Computed values

epsilon-HFeO2 by HSE06 → largest on-site spin moment 4.275 Bohr magnetons; vs experiment: HFeO2 (α (goethite), Pnma): ordered moment 4 μB (for Fe)
In2Ga2S3Te (P3m1), neutral In vacancy (site 1 of 2), 32-atom cell by r²SCAN+D4 → largest on-site spin moment 0.100 Bohr magnetons
cubic CaSiO3 perovskite (Pm-3m), cobalt substitutional on calcium, 25% Co doping by r2SCAN (remark: doubtful: the cell's symmetry or starting geometry may have kept it from a lower structure) → largest on-site spin moment 2.742 Bohr magnetons
wurtzite-derived BeSiN2, molybdenum substitutional on silicon, 1/8 substitution by HSE06 (remark: doubtful: the result may have an error that comes from the set-up or the analysis) → largest on-site spin moment 1.126 Bohr magnetons
NbMoF6 (P4/mmm) by PBEsol → largest on-site spin moment 2.210 Bohr magnetons
Li2EuGeS4 (I-42m), (100) surface, 6.5 Å slab by PBEsol → largest on-site spin moment 6.815 Bohr magnetons
Ba2CuSi2O7 (P-421m) by PBEsol → largest on-site spin moment 0.615 Bohr magnetons
K3CrH6 (Fm-3m), (110) surface, 11.9 Å film by r²SCAN+rVV10 → largest on-site spin moment 2.342 Bohr magnetons